Calculated properties

crystal & space group & functional & width of hyperbolic range [eV] & mean interband ε2 from 800 to 2500 nm \\
\hline
NRuV$_{2}$ & P6$_{3}$/mmc & r2SCAN & 0.00 & 60 \\
Y4Pd3Ga16 & P4/mmm & r2SCAN & 0.00 & 42 \\
CuNi$_{2}$Sc$_{3}$Zn$_{3}$ & P$\bar{6}$2m & r2SCAN & 0.00 & 40 \\
Al$_{9}$Sc$_{2}$Zn & P4/mmm & r2SCAN & 0.00 & 58 \\
Al$_{2}$HfNi & P4/mmm & r2SCAN & 0.00 & 32 \\
Zr5Al3N & P63/mcm & r2SCAN & 0.00 & 33 \\
NiPd$_{3}$Sb$_{2}$ & Ibam & r2SCAN & 0.00 & 32 \\
PdAuGa2 & P21/m & r2SCAN & 0.00 & 33 \\
Ca2PdPt3 & R-3m & r2SCAN & 0.00 & 33 \\
LaMgY$_{2}$ & P4/mmm & r2SCAN & 0.00 & 32 \\
Ca$_{2}$CuGaNi & Imm2 & r2SCAN & 0.00 & 30 \\
IrMgSc$_{2}$ & P4/mmm & r2SCAN & 0.00 & 35 \\
Y3Cu2Al & P4/mmm & r2SCAN & 0.00 & 32 \\
Y4Pd3Zn & Pmm2 & r2SCAN & 0.00 & 42 \\
MgPtZn & P$\bar{6}$2m & r2SCAN & 0.00 & 40 \\
HfMo$_{5}$ & Cmmm & r2SCAN & 0.00 & 42 \\
MgPdScZr & P4mm & r2SCAN & 0.00 & 44 \\
BaCa$_{2}$Zn$_{4}$ & Immm & r2SCAN & 0.00 & 35 \\
Sr3MgZn & Cmcm & r2SCAN & 0.00 & 25 \\
AuCa$_{2}$Sn & P4/mmm & r2SCAN & 0.06 & 35 \\
Ag$_{4}$CaIn$_{2}$Sr & R$\bar{3}$m & r2SCAN & 0.00 & 29 \\
BaLaAg2 & Pmn21 & r2SCAN & 0.00 & 37 \\
GeS$_{4}$Y$_{5}$ & I4/m & r2SCAN & 0.00 & 6.0 \\
GeHfTi & P$\bar{6}$2m & r2SCAN & 0.00 & 33 \\